First-principles data

r2SCAN+U+rVV10 run on TiGeO3 (space group R-3, rhombohedral) finished: CBM effective mass = 2.10 mₑ
r2SCAN run on YMn4Ga4Al4 (space group I4/mmm, tetragonal) finished: λ at the reflectance dip = 550 nm, reflectance at the dip = 47 %
r2SCAN shifted to the HSE06 gap run on NaLi2(NH)(NH2) (space group Pm, monoclinic) finished: calculated absorption onset relative to the band gap = 0.34 eV, direct optical absorption onset E_onset at 10 μm⁻¹ = 5.11 eV, α_dir(589 nm) = 0.00 per μm, ideal solar cell efficiency for a 0.5 μm thick absorber with direct absorption only = 5.8 %
r2SCAN+rVV10 shifted to the HSE06 gap run on BaAgSeI (space group R-3m, rhombohedral) finished: no(589 nm) = 2.46, n (E ∥ c, λ = 589 nm) = 2.38
r2SCAN run on Ru4Rh3Pt2 (space group C2/m, monoclinic) finished: average QTAIM charge of Ru = 0.22 e, average QTAIM charge of Rh = -0.04 e, average QTAIM charge of Pt = -0.38 e
r2SCAN run on GdRh2B2C (space group I4/mmm, tetragonal) finished: L* = 76, CIE a* = -1, CIELAB b* (+ yellow, − blue) = -2, CIELAB chroma C* = 2
HSE06 run on Ni4O(PO4)2 (space group P21/c, monoclinic) finished: calculated minimum direct band gap = 4.37 eV
r2SCAN run on KPdF4 (space group Cmcm) finished: electron density-of-states effective mass = 3.4 mₑ, NC (300 K) = 1.6e+20 cm^-3, energy difference from the first conduction band to the next with the same spin = 0.38 eV, mh = 0.49 mₑ, hole density-of-states effective mass = 3.0 mₑ, effective density of states in the valence band at room temperature = 1.3e+20 cm^-3
r2SCAN run on Y2NiP (space group P21/m, monoclinic) finished: Vzz(Ni) = 4.79 ×10²¹ V/m², (Vxx − Vyy)/Vzz at the Ni site = 0.07, abs(CQ) for Ni = 18.7 MHz, max. NQR freq. (Ni) = 9.38 MHz, Vzz(P) = 0.72 ×10²¹ V/m², (Vxx − Vyy)/Vzz at the P site = 0.67
r2SCAN shifted to the HSE06 gap run on NpTaO5 (space group C2/c) finished: direct optical absorption onset E_onset at 1 μm⁻¹ = 3.49 eV, calculated absorption onset relative to the band gap = 0.15 eV, direct optical absorption onset E_onset at 10 μm⁻¹ = 3.56 eV, α_dir(589 nm) = 0.00 per μm, ideal solar cell efficiency for a 0.5 μm thick absorber with direct absorption only = 1.3 %
GW (G0W0@r2SCAN) run on ordered Cd0.5Zn0.5SiP2 (space group I-4, tetragonal) finished: calculated minimum direct band gap = 2.25 eV, quasiparticle weight at the valence band maximum = 0.77, quasiparticle renormalization factor Z at the CBM = 0.80, calculated band gap including spin-orbit coupling = 2.24 eV, calculated smallest direct gap including spin–orbit coupling (SOC) = 2.24 eV
r2SCAN shifted to the HSE06 gap run on LaGaF6 (space group Fm-3m, cubic) finished: direct optical absorption onset E_onset at 10 μm⁻¹ = 9.13 eV, α_dir(589 nm) = 0.00 per μm, ideal solar cell efficiency for a 0.5 μm thick absorber with direct absorption only = 0.0 %
r2SCAN run on Ba2AgTl3 (space group Cm) finished: closest Ag–Tl contact distance = 2.95 Å, closest Tl–Tl contact distance = 3.10 Å, closest Ba–Tl contact distance = 3.51 Å, closest Ba–Ag contact distance = 3.58 Å
r2SCAN run on La2O2(CO3) (space group Ama2, orthorhombic) finished: ∂Eg/∂p = 11.3 meV/GPa, calculated ∂Eg/∂(ln V) = -1.27 eV, calculated hydrostatic deformation potential of the lowest direct gap (dE/d ln V) = -1.28 eV, bulk modulus (K) = 113 GPa
r2SCAN run on CaPdPt2O6 (space group Cmmm, orthorhombic) finished: per-atom electron population of the occupied Pd(4d) states = 8.5, VBM-referenced center of mass of the occupied Pd 4d partial DOS = -2.56 eV, per-atom electron population of the occupied Pt(5d) states = 7.6, VBM-referenced center of mass of the occupied Pt 5d partial DOS = -4.22 eV, per-atom electron population of the occupied O(2p) states = 4.9, VBM-referenced center of mass of the occupied O 2p partial DOS = -4.46 eV
r2SCAN run on Ce2Ni7 (space group P63/mmc, hexagonal) finished: closest Ni–Ni contact distance = 2.44 Å, closest Ce–Ni contact distance = 2.79 Å